Computed values

Zr6CuAs2 in #189, (10-10) surface plane, thickness t = 12.8 Å; DFT (r2SCAN); γ_surf 1.69 J m-2
Cr2Al in #164, (10-10) surface plane, thickness t = 10.5 Å; MACE-MPA-0 (machine-learned potential); γ_surf 2.79 J m-2
Sr2Cu in #140, (100) surface plane, thickness t = 11.4 Å; DFT (PBEsol) (remark: doubtful: the cells may differ in a second way, such as a distortion that only some of them made, so their differences needn't come from the stated change); γ_surf 0.38 J m-2
MgRh2Zn3 in #11, (010) surface plane, thickness t = 4.0 Å; DFT (r2SCAN); γ_surf 1.42 J m-2
Lu2ZrO5 in Cmcm, (110) surface, 7.6 Å film; hybrid DFT (HSE06); γ_surf 0.85 J m-2
MgScZr2 in #99, (110) surface plane, thickness t = 8.9 Å; HSE03 (remark: doubtful: it includes the strain energy of another functional's geometry); γ_surf 1.35 J m-2
Ti3CN2 in #129, (100) surface plane, thickness t = 4.5 Å; hybrid DFT (HSE06) (remark: doubtful: it includes the strain energy of another functional's geometry); γ_surf 3.46 J m-2
GaAl2PSb2 in Cm, (010) surface, 10.5 Å film; DFT (PBEsol); γ_surf 0.65 J m-2
Pd2AuZn in #225, (110) surface plane, thickness t = 8.8 Å; WC (remark: doubtful: it includes the strain energy of another functional's geometry); γ_surf 1.55 J m-2
CaAuBi in #216, (110) surface plane, thickness t = 19.4 Å; r2SCAN-L (remark: doubtful: it includes the strain energy of another functional's geometry); γ_surf 0.65 J m-2
ScZr4Ru5 in #123, (110) surface plane, thickness t = 6.8 Å; hybrid DFT (HSE06) (remark: doubtful: it includes the strain energy of another functional's geometry); γ_surf 2.58 J m-2
TaWMo2 in Immm, (010) surface, 9.0 Å film; rMS-RPBEl (remark: doubtful: it includes the strain energy of another functional's geometry); γ_surf 3.03 J m-2
Sc3Cu4Si2 in #189, (10-10) surface plane, thickness t = 5.5 Å; MACE-MPA-0 (machine-learned potential); γ_surf 1.66 J m-2
SrLaPt2P2 in #164, (11-20) surface plane, thickness t = 8.3 Å; MACE-MPA-0 (machine-learned potential); γ_surf 1.09 J m-2
Rh4Ni in #87, (101) surface plane, thickness t = 9.4 Å; HSEsol (remark: doubtful: it includes the strain energy of another functional's geometry); γ_surf 2.89 J m-2
ZrMo4 in I4/m, (100) surface, 10.7 Å film; SG4 (remark: doubtful: it includes the strain energy of another functional's geometry); γ_surf 2.86 J m-2
Fr2TeS2 in #36, (110) surface plane, thickness t = 19.2 Å; r2SCAN+rVV10 (remark: doubtful: it includes the strain energy of another functional's geometry); γ_surf 0.27 J m-2
CoAuSn4 in #123, (101) surface plane, thickness t = 3.7 Å; DFT (PBEsol); γ_surf 0.66 J m-2
PbPo in Fm-3m, (001) surface, 9.9 Å film; LAK (remark: doubtful: it includes the strain energy of another functional's geometry); γ_surf 0.20 J m-2
Ta2WCu in P4/mmm, (110) surface, 9.2 Å film; DFT (PBEsol); γ_surf 2.68 J m-2
TiTaMo4 in #65, (100) surface plane, thickness t = 4.4 Å; DFT (r2SCAN); γ_surf 2.89 J m-2
BaSr in #141, (110) surface plane, thickness t = 10.1 Å; hybrid DFT (HSE06) (remark: doubtful: it includes the strain energy of another functional's geometry); γ_surf 0.32 J m-2
SrPdGa2 in #166, (11-20) surface plane, thickness t = 4.3 Å; DFT (LDA) (remark: doubtful: it includes the strain energy of another functional's geometry); γ_surf 1.09 J m-2
β-RbSiH3, (001) surface plane, thickness t = 13.2 Å; PET-OMAD-S (machine-learned potential); γ_surf 0.15 J m-2
Y6MnAs2 in #189, (10-10) surface plane, thickness t = 6.7 Å; DFT (r2SCAN); γ_surf 0.87 J m-2
VWSi4 in #123, (101) surface plane, thickness t = 8.8 Å; DFT (PBEsol); γ_surf 2.52 J m-2
GeSiC in I-4m2, (100) surface, 8.3 Å film; DFT (PBEsol); γ_surf 1.33 J m-2
Pb3SnSe2Te2 in #8, (010) surface plane, thickness t = 11.0 Å; DFT (LDA) (remark: doubtful: it includes the strain energy of another functional's geometry); γ_surf 0.47 J m-2
PbCd4Te5 in #44, (100) surface plane, thickness t = 6.9 Å; vdW-DF3-opt2 (remark: doubtful: it includes the strain energy of another functional's geometry); γ_surf 0.30 J m-2
HfAu5 in #12, (100) surface plane, thickness t = 4.4 Å; r2SCAN+SOC (remark: doubtful: it includes the strain energy of another functional's geometry); γ_surf 1.12 J m-2
BeZn3S4 in #121, (100) surface plane, thickness t = 5.2 Å; hybrid DFT (HSE06); γ_surf 1.36 J m-2
Fe4Pt3Ni in #123, (110) surface plane, thickness t = 5.6 Å; DFT (LDA) (remark: doubtful: it includes the strain energy of another functional's geometry); γ_surf 3.01 J m-2